monoclinic Be2Si2P3As (C2, #5) by PET-OMAD-S (machine-learned potential) => bulk modulus 89 GPa
monoclinic HgSnZn2Te4 (C2/m, #12) by GGA-PBEsol => bulk modulus 57 GPa